Simulation summary

## silicon (Si), substitutional gallium adjacent to substitutional platinum (GaSi–PtSi), charge 0, spin 1/2, about Cs symmetry, nucleus: Pt with 3 Si at 2.33 to 2.35 Å and 1 Ga at 2.50 Å, part of the defect and with the most spin
PBEsol on HSE06 geometries results
∫(ρ↑ − ρ↓) dV over the atom's Voronoi cell: 0.168 electrons

## ferroelectric orthorhombic hafnium oxide, aluminum substituting for hafnium adjacent to titanium substituting for hafnium (AlHf–TiHf), charge 0, spin 1/2, about C1 symmetry, nucleus: Ti with 7 O at 1.84 to 2.70 Å, part of the defect, 2.7 Å from the atom with the most spin
hybrid DFT (HSE06) results
remark: a lower, rearranged state exists; the electron may be partly the host's own
∫(ρ↑ − ρ↓) dV over the atom's Voronoi cell: -0.005 electrons
N$_{p}$↑ − N$_{p}$↓ in the atom's PAW sphere: -0.001 electrons
atomic d spin population ρ$_{d}$ (PAW sphere): -0.006 electrons

## gallium phosphide (GaP), antimony substituting for gallium (SbGa), charge -1, spin 1/2, about C3v symmetry, nucleus: Ga with 4 P at 2.35 to 2.37 Å, 3.29 Å from the atom with the most spin, mean of 3 alike
PBEsol on HSE06 geometries results
∫(ρ↑ − ρ↓) dV over the atom's Voronoi cell: 0.018 electrons

## 3C-silicon carbide (space group F$\bar{4}$3m), boron substituting for carbon adjacent to nitrogen substituting for carbon (BC–NC), 3C polytype, charge +1, spin 1/2, about Cs symmetry, nucleus: Si with 3 C at 1.87 to 1.90 Å and 1 B at 1.98 Å, 1.98 Å from the atom with the most spin, mean of 2 alike
r2SCAN on HSE06 geometries results
∫(ρ↑ − ρ↓) dV over the atom's Voronoi cell: 0.065 electrons